Calculated properties

| compound | symmetry | method | remark | result | experiment |
|---|---|---|---|---|---|
| BaMg2P2 | P-3m1 | HSE06 | - | formation energy per atom -1.07 eV/atom | - |
| magnesium carbide MgC$_2$ | P4$_2$/mnm | r2SCAN | - | theoretical density 2.10 g cm⁻³; cohesion energy 5.34 eV/atom | density 2.1 g/cm³ (tetragonal) |
| Ir$_2$BaGeAs | I4mm | r2SCAN | - | theoretical density 10.23 g cm⁻³; energy relative to competing phases -15 meV atom⁻¹; cohesion energy 5.35 eV/atom; DOS at E$_F$ 0.40 per eV per atom | - |
| lithium iron sulfide LiFeS$_2$ | P3m1 | r2SCAN | - | magnetic moment per atom 0.00 μB per atom | - |
| protactinium vanadium oxide Pa$_2$VO$_6$ | C2/m | r²SCAN+rVV10 | - | mean atomic volume 12.3 Å^3/atom | - |
| lanthanum zirconium sulfide La$_2$ZrS$_5$ | C2/c | HSE06 | - | computed direct band gap 1.55 eV | - |
| HfTeSe | P3m1 | HSE06 | - | computed band gap 0.41 eV | - |
| Li-Mg-Ga compound Li$_2$MgGa | F$\bar{4}$3m | PBE | - | mean atomic volume 17.4 Å^3/atom | - |
| rubidium titanium telluride RbTiTe$_2$ | R3m | r²SCAN+rVV10 | the magnetic order is undecided | magnetic moment per atom 0.00 μB per atom | - |
| K$_3$B$_{12}$H$_{12}$I | R$\bar{3}$m | G₀W₀@r²SCAN (with r²SCAN's spin-orbit coupling added) | - | computed direct QP gap (G₀W₀+SOC) 7.27 eV; computed G0W0+SOC direct–fundamental gap difference 0.04 eV | - |
| elpasolite BiNaCs$_2$Cl$_6$ | - | HSEsol | - | formation energy per atom -1.73 eV/atom | - |
| MgV3O6 | R3 | r2SCAN | - | theoretical density 4.60 g cm⁻³; energy relative to competing phases 19 meV atom⁻¹; cohesion energy 6.00 eV/atom; DOS at E$_F$ 0.61 per eV per atom | - |
| Cs3NaW2O8 | P-3m1 | HSE06 | - | computed direct band gap 6.56 eV; theoretical density 5.11 g cm⁻³; energy relative to competing phases 7 meV atom⁻¹ | - |
| strontium iridium technetium oxide SrIrTcO$_6$ | P$\bar{3}$1c | r2SCAN | - | theoretical density 6.29 g cm⁻³; energy relative to competing phases 109 meV atom⁻¹; cohesion energy 5.30 eV/atom; DOS at E$_F$ 0.12 per eV per atom | - |
| barium iron chromium fluoride BaFeCrF$_7$ | C2 | r2SCAN | - | computed direct band gap 1.05 eV | - |
| WNBr3 | P-421m | r²SCAN+rVV10 | - | bulk elastic modulus 19 GPa | - |
| potassium gallium fluoride K$_3$GaF$_6$ | Fm$\bar{3}$m | r²SCAN+rVV10 | - | theoretical density 3.10 g cm⁻³; energy relative to competing phases 29 meV atom⁻¹; cohesion energy 4.16 eV/atom | - |
| YbMnS2 | R-3m | r2SCAN | - | magnetic moment per atom 1.25 μB per atom | - |
| barium lutetium ruthenium germanide BaLuRu$_4$Ge$_4$ | P4/mmm | r2SCAN | - | mean atomic volume 19.3 Å^3/atom | - |
| B2 CoFe | - | PBE | - | highest magnetic moment on any atom 2.81 μB; magnetization 2.29 T; magnitude of the spin polarization at the Fermi level 58 %; ferromagnetic stabilization energy relative to the lowest competing magnetic order 200 meV per magnetic atom | ordered moment 2.9 μB (for Fe), saturation magnetisation 2.433 T (wairauite) |
| iron nickel silicide FeNiSi$_2$ | Fm$\bar{3}$m | r2SCAN | - | mean atomic volume 10.9 Å^3/atom | - |
| B$_3$CN$_3$ | R3m | HSE06 | - | computed direct band gap 7.32 eV | - |
| PrHBr$_2$ | P6$_3$/mmc | PBE | - | formation energy per atom -1.54 eV/atom | - |
| AlHS$_2$ | Cmc2$_1$ | r²SCAN+rVV10 | - | formation energy per atom -0.84 eV/atom | - |